First-principles data

compound; symmetry; system; functional; remark; result; expt.
SiHCH3 on the silicon-terminated IrSi(011) surface, Miller index referred to axes b < a < c; -; -; optB88-vdW//rev-vdW-DF2; the same calculation in rev-vdW-DF2 missed its lab check; reaction energy to form it from the gases CH4, SiH4 and H2 -1.14 eV; -
Si2N2O; Cmc21; vacancy of O next to interstitial H, charge -1, C1 symmetry, local vibrational mode: the highest of 2, mainly a stretch of Si-H; r²SCAN; -; "ω_harm 1863 1/cm; harmonic wavenumber with deuterium substituted for the hydrogen atom of the defect 1336 1/cm; ω_harm (²⁸Si → ³⁰Si at one Si 1.55 Å from defect H) 1861 1/cm"; -
amorphous InGaZnO4 cooled from the melt at 270 K/ps; -; "In atom (neighbours O at 2.09, 2.12, 2.13, 2.22, 2.41 and 2.56 Å; nearest metal Zn at 3.19 Å; 3.37 Å from the defect) at an O vacancy (charge +2; the missing O was bonded to 1 In, 1 Ga and 2 Zn; nearest metals Zn at 1.6 Å, In at 2.3 Å, Zn at 2.3 Å, Ga at 2.7 Å and In at 3.4 Å)"; r²SCAN ΔSCF; "not checked against measurements; a learned potential made the glass; without the cell's charged background, about 0.2 eV higher per unit of positive charge"; core-electron binding energy shift ΔCEBE of In 3d from the In mean in the defect-free film 0.54 eV; -
hydroxylated α-Al2O3(0001), with 15.3 bridging OH per nm²; -; "C atom (in C4H10AlO; bonded to 3 H and C; one of 2 alike) of the adsorbed product of the step O-H* + AlMe2(OiPr) → O-AlMe(OiPr)* + CH4, coverage 0.73 per nm²"; r²SCAN ΔSCF on r²SCAN+rVV10 geometries; "not checked against measurements; the product may have lower forms"; "ΔEB(C 1s) vs. C bonded to 3 H and C in AlMe2(OiPr)(g) -1.31 eV; initial-state part of the C 1s shift (relative to C bonded to 3 H and C in gaseous AlMe2(OiPr)) -0.62 eV; final-state (screening) part of the C 1s shift (relative to C bonded to 3 H and C in gaseous AlMe2(OiPr)) -0.69 eV"; -
Mo; Im-3m; Ti-N pair (Ti on Mo's site and interstitial N), 108-site supercell; PBEsol on rescaled r²SCAN geometries; "not checked against measurements; the interaction reaches far, so further shells and periodic images may matter"; binding energy Eb in the most energetically favorable arrangement identified (positive values indicate attraction) 0.556 eV; -
La/Ta co-doped tetragonal Hf0.5Zr0.5O2 (P42/nmc) with 6.25% La and 6.25% Ta on the cation sites; -; epitaxially strained to the (001) plane of the polar phase at -2% biaxial strain, in its own lowest-energy orientation, single Hf14Zr14La2Ta2O64 SQS; r²SCAN+rVV10; -; "ECN(Ta) 4.7; average bond length lav of Ta 1.942 Å; ECN(O) 3.2; average bond length lav of O 2.134 Å"; -
Ti(NMe2)4 adsorbed on bare monoclinic ZrO2(-111); -; coverage 0.75 × 10¹⁴ cm⁻², molecular state; RPBE-D3//r²SCAN+rVV10; not checked against measurements; binding energy to the surface (negative if bound) -2.36 eV; -
bixbyite Y2O3; -; Ta substituting for Y, substitutional on Wyckoff letter d (multiplicity 24), surrounded by 6 oxygen atoms averaging 2.28 Å away; HSE06; "the carriers may be the host's own; a charge may not be stable"; lowest stable charge state -1 e; -
WOI on W(110); -; -; rev-vdW-DF2; -; "ΔE_ZPE,ads 0.04 eV; Bader net charge Q_ads -0.79 e; ΔΦ upon adsorption (1 adsorbate per 1.14 nm²) -0.26 eV; highest harmonic vibrational frequency of the adsorbate 662 1/cm"; -
pristine (101) face of TiO2 in the anatase structure; -; ordered monolayer of the carboxylic acid C12H24O2 (R-COOH → RCOO* + H*, R = undecyl, H* on a surface anion), 5.17 molecules per square nanometre, with 2 in the computational cell; rev-vdW-DF2; not checked against measurements; "grafting energy per molecule from the vapour onto the ungrafted surface (favourable when negative) -2.07 eV; energy change per unit area on reaction of the gas with the uncoated surface (negative if energy is released) -10.7 eV/nm²"; -
gas-phase reaction Ru(CO)4(PEt3) → Ru(CO)3(PEt3) + CO; -; -; CCSD(T)//PBE0-D3(BJ); -; bond dissociation energy at 298 K (as an enthalpy) 135.9 kJ/mol; -
single Co adatom on fcc Co(100); -; -; r²SCAN+rVV10; this method missed its lab check on barriers; "lowest-barrier direction's hop activation energy 0.597 eV; barrier for replacement of a surface-layer atom by the adatom (exchange process) 1.726 eV"; -
CH3NC(CH3)NC* → CH2NC(CH3)NC* + H* on Ru(10-15); -; -; r²SCAN+rVV10//rev-vdW-DF2; the same calculation in rev-vdW-DF2 missed its lab check; energy barrier for the surface reaction from the adsorbed initial state 0.36 eV; -
a-SiO2 with an OH site density of 4.1 sites/nm²; -; "reaction [C2H3O2]* + MoOF4 → F* + [C2H3O2]MoOF3 at a full inhibitor layer of acetic acid (bound by AcOH + OH* → C2H3O2* + H2O; 3.4 per nm²), less one molecule per cell,, in-plane cell area 1.45 nm²"; ωB97M-V//r²SCAN+rVV10; "not checked against measurements; one patch of a glass that a learned potential made; the slab has a lower form"; "reaction energy from the separated reactants to the adsorbed products -1.02 eV; reaction energy from the separated reactants to the separated products -0.19 eV"; -
an isolated pair of neutral Sb and Tl atoms; -; lowest electronic state found, head-on collision, by centre-of-mass energy; scalar-relativistic ωB97M-V; not checked against measurements; "minimum approach distance at an energy of 300 eV 1.039 Å; minimum approach distance at an energy of 1000 eV 0.777 Å; minimum approach distance at an energy of 3000 eV 0.571 Å"; -
initially bare InP(110), after adsorbing 8.2 HBr per nm²; -; 1.47 nm² cell; HSE06//r²SCAN+rVV10; "a rebuilt layer, which a real surface needn't reach; r2SCAN+rVV10 missed its lab check on level shifts"; shift of the vacuum level from the unmodified surface, relative to the potential deep in the slab 0.35 eV; -
regular Si-O bond near the interface of monoclinic HfO2(001) on amorphous SiO2; -; 0.6 Å into the amorphous SiO2 from interface 1, total charge 0, reaction: Si-O + H2O → Si-OH + H-O; HSE06; "one path at one site in one model; the bonds that change differ from those named; not checked against measurements"; "initial-state energy relative to the isolated neutral site and gas-phase H2O -0.20 eV; transition-state energy, ETS, with the bare neutral site and H2O in the gas phase as the energy zero 1.39 eV; FS energy referenced to the separated reactants, neutral site and gas-phase H2O -0.11 eV"; -
monoclinic HfO2; P21/c, no. 14; S substituting for O, oxygen site having 3 hafnium neighbours, mean distance 2.08 Å, excess of spin-up over spin-down worth 0 μB at charge +2 and 1 μB at charge +1; HSE06; "it has rearranged away from the named sites; one charge is never the lowest (negative U); such values missed their lab check"; emission FWHM at 0 K for electron capture in charge state +2 0.58 eV; -
Mn_3 adsorbed on NH-for-N substituted TiN(111) (the next N layer fully replaced by NH); -; non-reacted adsorption configuration; PBEsol; "the same calculation in r2SCAN+rVV10 missed its lab check; rests on an intact structure that is metastable against reacting with the surface; its magnetic state differs between methods; an idealized termination"; energy of the heaped or upright form less the flat-lying form 1.60 eV; -
monoclinic Ga2O3; -; Sn substituting for Ga, at the 4i position with 6 O nearest neighbours at 2.00 Å on average; HSE06 + a hydrogenic model with r²SCAN's band mass; "the host's gap may be too narrow; this method missed its lab check"; "charge-state transition level (+1/0) referenced to the VBM 4.19 eV; charge-state transition level (+1/0) under the CBM 0.03 eV"; Ga2O3 (β, C2/m): defect level below the conduction band 10 meV (for Sn, donor, activation energy)
F⁻ formation from gaseous BF2(NH3) by electron-induced ion-pair dissociation, leaving BF(NH3)⁺; -; -; PBE0-D3(BJ)//ωB97X-D3(BJ); not checked against measurements; 0 K thermochemical limit for the reaction 9.40 eV; -
aqueous conversion of [Ni(C3H5O3)(H2O)4]⁺ (octahedral, triplet, ligand bound by 1 alcohol OH and 1 carboxyl O, protonated at coordinated alcohol O) to [Ni(C3H5O3)(H2O)5]⁺ (octahedral, triplet, ligand bound by 1 carboxyl O, protonated at alcohol O); -; "balanced by liquid water; ligand, in any protonation state: L-lactate"; ωB97M-V/SMD//B3LYP-D4 with 12 explicit outer waters and a learned potential's vibrations; "not checked against measurements; unsure by about 10 kJ/mol"; change in standard Gibbs free energy at 25 °C 21.0 kJ/mol; -
the reaction Al(C2H5)2I* → Al(C2H5)2* + I* on Al/Sc-terminated Al3Sc(111); -; -; RPBE//rev-vdW-DF2; no saddle, as the path falls straight to the products; E_max(proposed path) − E(gas-phase reactant) -0.65 eV; -
elementary step *SiN → *N + *Si on the Al/Co-terminated (110) surface of CoAl; -; -; optB88-vdW//rev-vdW-DF2; not checked against measurements; ΔEr (each adsorbed species calculated separately) -0.07 eV; -